Calculated properties

[r2SCAN] Pd₆AuIn₅ [Immm]: field gradient Vzz (Au) = -2.24 ×10²¹ V/m², field gradient's asymmetry (Au) = 0.05, quadrupole coupling size (Au) = 29.7 MHz, highest NQR line (Au) = 14.8 MHz
[r2SCAN] Pb₂OsO₅(OH) [Cm]: field gradient Vzz (Os) = 27.7 ×10²¹ V/m², field gradient's asymmetry (Os) = 0.95, quadrupole coupling size (Os) = 577 MHz, highest NQR line (Os) = 329 MHz
[r2SCAN] Ag15AuIn4 [P4/mmm]: field gradient Vzz (Au) = 2.10 ×10²¹ V/m², field gradient's asymmetry (Au) = 0.00, quadrupole coupling size (Au) = 27.8 MHz, highest NQR line (Au) = 13.9 MHz
[r2SCAN] YAgAu [Cmcm]: field gradient Vzz (Au) = -13.7 ×10²¹ V/m², field gradient's asymmetry (Au) = 0.43
[r2SCAN] La₂CuAu [Pmn2₁]: field gradient Vzz (Au) = -23.1 ×10²¹ V/m², field gradient's asymmetry (Au) = 0.38
[r2SCAN] MnPtGe [Pnma]: field gradient Vzz (Pt) = 13.7 ×10²¹ V/m², field gradient's asymmetry (Pt) = 0.16
[r2SCAN] La₂YPt₂ [P4/mbm]: field gradient Vzz (Pt) = 12.9 ×10²¹ V/m², field gradient's asymmetry (Pt) = 0.92
[r2SCAN] RbK3Os2O6 [P-3]: field gradient Vzz (Os) = 6.56 ×10²¹ V/m², field gradient's asymmetry (Os) = 0.00
[r2SCAN] La₈RhIr₃Au₃ [R3̄m]: field gradient Vzz (Ir) = -4.27 ×10²¹ V/m², field gradient's asymmetry (Ir) = 0.00, quadrupole coupling size (Ir) = 84.2 MHz, highest NQR line (Ir) = 42.1 MHz, field gradient Vzz (Au) = -2.19 ×10²¹ V/m², field gradient's asymmetry (Au) = 0.10
[r2SCAN] Ba₂Ca₃Mg₂ [Cmmm]: field gradient Vzz (Ba) = 3.10 ×10²¹ V/m², field gradient's asymmetry (Ba) = 0.65, quadrupole coupling size (Ba) = 17.7 MHz, highest NQR line (Ba) = 9.45 MHz, field gradient Vzz (Mg) = 0.10 ×10²¹ V/m², field gradient's asymmetry (Mg) = 0.42
[r2SCAN] Ba₂MgAg [Amm2]: field gradient Vzz (Mg) = 0.79 ×10²¹ V/m², field gradient's asymmetry (Mg) = 0.88, quadrupole coupling size (Mg) = 3.79 MHz, highest NQR line (Mg) = 1.02 MHz, field gradient Vzz (Ag) = -4.13 ×10²¹ V/m², field gradient's asymmetry (Ag) = 0.96
[r2SCAN] Sr6RhPt2 [P-31m]: field gradient Vzz (Pt) = -0.81 ×10²¹ V/m², field gradient's asymmetry (Pt) = 0.00
[r2SCAN] AuHf₃N₂ [P6₃/mmc]: field gradient Vzz (Au) = -50.8 ×10²¹ V/m², field gradient's asymmetry (Au) = 0.00, quadrupole coupling size (Au) = 672 MHz, highest NQR line (Au) = 336 MHz
[r2SCAN] Pt₂Ag₇Au₂ [C2/m]: field gradient Vzz (Pt) = 3.18 ×10²¹ V/m², field gradient's asymmetry (Pt) = 0.24, field gradient Vzz (Au) = -9.41 ×10²¹ V/m², field gradient's asymmetry (Au) = 0.46, quadrupole coupling size (Au) = 124 MHz, highest NQR line (Au) = 64.3 MHz
[r2SCAN] Cu₂Au₄Ga [I4/mmm]: field gradient Vzz (Au) = 14.2 ×10²¹ V/m², field gradient's asymmetry (Au) = 0.76
[r2SCAN] Hf₂IrGa₂ [P4/mnc]: field gradient Vzz (Ir) = 5.31 ×10²¹ V/m², field gradient's asymmetry (Ir) = 0.00